First-principles data

At the LAK on r²SCAN geometries level, an O atom (bonded to 1 Ga and 3 Zn; 3.31 Å from the defect) at an O vacancy holding one H (charge -1; as H on metal; the missing O was bonded to 2 Ga and 1 Zn; nearest metals Zn at 1.4 Å, Ga at 1.4 Å, Ga at 2.0 Å, Zn at 3.4 Å and Zn at 3.7 Å) in amorphous InGaZnO4 (cooled at 3 K/ps) (remark: such values missed their lab check; a learned potential made the glass; it may ionize in a larger cell; metals trap two of the electrons, and in HSE06 such forms are almost never as stable as charge +1) shows a nuclear quadrupole coupling constant C_Q of ¹⁷O of -2.67 MHz.